Simulation summary

LiVO(AsO4) (space group No. 11); r2SCAN+U; formation energy from the elements -2.05 eV/atom
Al2BiP (space group No. 122), Fe substitutional on Al; r2SCAN+rVV10, against HSE06's band edges; energy of the defect's acceptor level (E_VBM = 0) 0.80 eV; depth of the deepest CTL from the closest band edge 0.66 eV
minrecordite CaZn(CO3)2; r2SCAN+rVV10; shear modulus 43 GPa; Young modulus 114 GPa
La3Zn4Si4 (space group No. 71); r2SCAN+rVV10; compression modulus 89 GPa
Sc5Zr4N10 (space group No. 12), neutral N vacancy, N-rich; r2SCAN; E_form 2.90 eV
K2CdTe2 (space group No. 72), (0 1 0) surface plane; r2SCAN+rVV10; valence band maximum below the vacuum level 4.31 eV
K3OCl (space group No. 62); r2SCAN+rVV10; formation energy from the elements -1.62 eV/atom
SbSe2 (space group No. 12), neutral Se vacancy; HSE06+D3; total magnetic moment difference (cell with one vacancy minus perfect cell) 0.00 μB